First-principles data

Within DFT-LDA, TiSiC2 (P3m1) is found to have an orientationally averaged effective hole mass (harmonic average) of 0.940 mₑ, a shear modulus (VRH average) of 77.87 GPa, a Young's modulus E in the Hill approximation of 206.7 GPa, a c11 of 355.5 GPa and a c12 of 121.8 GPa. In5GaSe5S (P3m1) (ε_[1-100] = -1.5%, uniaxial) was studied in PBE+D3(BJ), where its orientationally averaged effective hole mass (harmonic average) equals 0.127 mₑ, its strain energy per atom equals 1.125 meV atom⁻¹ and its σ_uniaxial (tensile > 0) equals -0.854 GPa. Within GGA-PBE, LuYAl2O6 (R32) (+2% biaxial strain in the (0001) plane, other dimensions held) is found to have an orientationally averaged effective hole mass (harmonic average) of 0.879 mₑ, a strain energy per atom of 12.37 meV atom⁻¹ and a direction-averaged in-plane stress σip (positive for tension) of 9.729 GPa. Within mBJ, MgCd2Zn2S5 (R3m) (external pressure of 2 GPa) is found to have an orientationally averaged effective hole mass (harmonic average) of 0.734 mₑ. Within r2SCAN+D3(BJ), wurtzite AlP (P6_3mc) is found to have an orientationally averaged effective hole mass (harmonic average) of 0.457 mₑ. Within GGA-PBE, CsTlPb2F6 (R3) is found to have an orientationally averaged effective hole mass (harmonic average) of 0.695 mₑ. La2Lu2N3F3 (Pm) was studied in r²SCAN, where its orientationally averaged effective hole mass (harmonic average) equals 1.140 mₑ. Si2CN4 (Aea2) ((001)-plane biaxial strain: +3.6%, cell clamped out of plane) was studied in GFN1-xTB (tight binding) (remark: doubtful), where its orientationally averaged effective hole mass (harmonic average) equals 2.536 mₑ. Sr2CaHf2O7 (I4mm) was studied in GGA-PBE, where its orientationally averaged effective hole mass (harmonic average) equals 1.387 mₑ. Within GGA-PBEsol, In2BN3 (P6_3mc) is found to have an orientationally averaged effective hole mass (harmonic average) of 0.179 mₑ. Within r2SCAN+rVV10, InAlP2 (R3m) (ε_[11-20] = -1.2%, uniaxial) is found to have an orientationally averaged effective hole mass (harmonic average) of 0.297 mₑ, a strain energy per atom of 1.153 meV atom⁻¹ and a σ_uniaxial (tensile > 0) of -1.350 GPa. Within DFT-LDA, HfSiO4 (I41md) (at 15 GPa) is found to have an orientationally averaged effective hole mass (harmonic average) of 1.614 mₑ.